Calculated properties

Calculations on TmNiGe (P63/mmc) (on the lattice of TmAuGe) with SCAN+rVV10 yield an electronic density of states near the Fermi level (within about 0.2 eV) of 1.759 states/eV per atom, a spin polarization ratio near the Fermi energy of -64.77 % and a largest atomic spin magnetic moment of 1.715 μB. With r2SCAN+SOC, we obtain for In2AgAu3Sn3 (P3m1) (+4.5% shear strain between [11-20] and [0001]) (remark: doubtful) an electronic density of states near the Fermi level (within about 0.2 eV) of 0.299 states/eV per atom. Calculations on 1T-VS2 (P-3m1) with r2SCAN yield an electronic density of states near the Fermi level (within about 0.2 eV) of 0.730 states/eV per atom and a mean Fermi velocity ⟨vF⟩ of 3.096 10⁵ m/s. With r2SCAN, we obtain for Sr2RuPd3Ga4 (P-4m2) an electronic density of states near the Fermi level (within about 0.2 eV) of 0.418 states/eV per atom. With BEEF-vdW, we obtain for La4CoBi2 (I4/mmm) an electronic density of states near the Fermi level (within about 0.2 eV) of 0.915 states/eV per atom. With r2SCAN+SOC, we obtain for PrPtPdAl (P63mc) an electronic density of states near the Fermi level (within about 0.2 eV) of 0.546 states/eV per atom, a largest atomic spin magnetic moment of 1.942 μB and a maximum absolute m_orb over all atomic sites of 0.398 μB. With LDA, we obtain for HfTiIr2Co2Ga2 (P-4m2) (same cell size and shape as HfMnIr2Co2Ga2) an electronic density of states near the Fermi level (within about 0.2 eV) of 0.596 states/eV per atom and a largest atomic spin magnetic moment of 0.000 μB. Calculations on Ta5Mn4Ni (P4/mmm) (under biaxial strain of +1% in the (001) plane) with optB86b-vdW yield an electronic density of states near the Fermi level (within about 0.2 eV) of 0.621 states/eV per atom.